DFT results

1. beta-Si₃N₄, C-C pair (CN–CSi), Cs geometry, charge q = 0: PBEsol at r2SCAN's lattice mean distance from C to 3 N neighbours (for the defect's C nearest to N) 1.535 Å, bond length C-C (at the defect) 1.541 Å